Calculations on triisobutylaluminium adsorbed on a full inhibitor layer of aniline (bound by aniline → C6H6N* + ½ H2; 1.9 per nm²) on clean (0001) surface of ruthenium (1.57 nm² supercell) with transition-state theory on rev-vdW-DF2//r2SCAN+rVV10 (remark: not checked against measurements; with estimated vibrations) yield a Arrhenius activation energy of molecular desorption (250 °C) of 1.80 eV, a log10 of the rate constant of molecular desorption in s⁻¹ (150 °C) of -1.9, a log10 of the rate constant of molecular desorption in s⁻¹ (250 °C) of 2.2 and a log10 of the rate constant of molecular desorption in s⁻¹ (350 °C) of 5.0.

With rev-vdW-DF2//r2SCAN+rVV10, we obtain for the reaction [C5H7O2]* + MoO2Cl2 → Cl* + [C5H7O2]MoO2Cl* at a full inhibitor layer of acetylacetone (enol) (bound by Hacac + OH* → C5H7O2* + H2O; 2.8 per nm²), less one molecule per cell, on model of the native oxide film on cobalt, wurtzite CoO(0001) with bridging OH at a surface density of 5.7 nm⁻² (1.40 nm² supercell) (remark: not checked against measurements; this method nearly closes the oxide's gap) a transition-state energy (relative to the separated reactants) of -1.34 eV and a reaction energy (from the separated reactants to the adsorbed products) of -1.83 eV.

With r2SCAN+rVV10, we obtain for the reaction Si2H6 → SiH2(SiH3)* + H* (with one of the surface's OH pulled off it and onto the Si, so that the unit has no bond to the surface) on amorphous Al$_2$O$_3$ surface bearing 7.2 OH groups per nm² (1.11 nm² supercell) (remark: a product has no bond to the surface, and might desorb; one patch of a glass that a learned potential made; the slab has a lower form) a length of the new Si-O bond in the product of 1.67 Å and a length of the new H-Al bond in the product of 1.60 Å.

Calculations on H2 adsorbed on a full inhibitor layer of N,N-dimethylaniline (bound by PhNMe2 → C8H10N* + ½ H2; 2.0 per nm²) on clean (110) surface of molybdenum (1.54 nm² supercell) with transition-state theory on rev-vdW-DF2//r2SCAN+rVV10 (remark: r2SCAN+rVV10 missed its lab check on layers' densities and losses) yield a log10 of the rate constant of molecular desorption in s⁻¹ (150 °C) of 12.5, a log10 of the rate constant of molecular desorption in s⁻¹ (250 °C) of 12.5, a log10 of the rate constant of molecular desorption in s⁻¹ (350 °C) of 12.4 and a log10 of the rate constant of molecular desorption in s⁻¹ (450 °C) of 12.3.